compound, space group, case, method, remark, result
dissociation of adsorbed CH3CCHC(CH2)O into adsorbed CH3CCHC(CH)O and H on Mo(321), -, -, optB88-vdW//rev-vdW-DF2, not checked against measurements, "energy change of the surface reaction, each species adsorbed on its own -0.31 eV"
an adlayer of TiCp on Si/Ti-terminated C54-TiSi2(131) (axes a < b < c), -, 1.11 nm² cell, RPBE//rev-vdW-DF2, not checked against measurements; at best metastable in rev-vdW-DF2, "integral formation energy per adsorbate at 5.4 nm⁻², Ti(s)/CH4(g)/H2(g) references 6.50 eV"
gaseous ethylamine (EtNH2), -, "N atom (bonded to 2 H and C), isolated molecule", RPBE ΔSCF on r2SCAN+rVV10 geometries, -, vacuum-referenced N 1s core-level binding energy calibrated against one experimental peak 404.83 eV; XPS chemical shift of N 1s vs. N bonded to 3 H in NH3(g) -0.69 eV
polar orthorhombic (Pca21) ZrO2 with Ti on 12.5% of the cation sites, -, "(111) film at -2% biaxial strain, one quasi-random Zr28Ti4O64 cell", r2SCAN+rVV10, not checked against measurements, a 5.203 Å; b-axis length 4.980 Å; lattice constant c 5.018 Å
HfZrO4, P-1, "As on O's site, an ordered alloy, on the 2i site with 1 Hf + 2 Zr + 1 O neighbours at a mean 2.20 Å", HSE06, -, "r_min(As–Zr), charge state q = -1 2.44 Å; off-centre displacement of the As atom at charge -1 0.95 Å"
gas-phase reaction Sn(hmds)2 + H2O → Sn(hmds)(OH) + SiMe3(NHSiMe3), -, hmds: bis(trimethylsilyl)amido, transition-state theory on ωB97M-V//PBE0-D3(BJ), not checked against measurements; the reactants first form a complex; the barrier from the reactants' complex may be much higher, log10 of the effective first-order rate constant in s⁻¹ for 100 Pa of coreactant at 200 °C 3.1; log10 of the effective first-order rate constant in s⁻¹ for 100 Pa of coreactant at 300 °C 2.8; log10 of the effective first-order rate constant in s⁻¹ for 100 Pa of coreactant at 400 °C 2.7
3C-GaP, -, "P interstitial, charge 0, spin 1/2, about Cs symmetry, nucleus: P with 4 Ga at 2.36 to 2.39 Å, 3.12 Å from the atom with the most spin, mean of 2 alike", HSE06, -, net spin within the atom's Voronoi cell 0.023 electrons; s contribution to the site's PAW-sphere spin magnetisation 0.005 electrons; local p-channel spin population (PAW-sphere projection) 0.010 electrons; d-orbital spin population in the atom's PAW sphere 0.001 electrons
H3O⁺-mediated Ge–O bond hydrolysis in Ge(OH)2F–OGe(OH)3 (GeO2 cluster model) in aqueous solution, -, "3 further explicit waters, etchant at 1 mol/L, associative path", ωB97M-V/C-PCM//B3LYP-D4, "this method missed its lab check; probably too high, as the hydronium must stay beside the bond", "ΔG(TS4) vs. separated reactants (Ge–O cleavage, 25 °C) 61.0 kJ mol⁻¹; ΔG of the product complex vs. separated reactants (25 °C) 56.9 kJ mol⁻¹"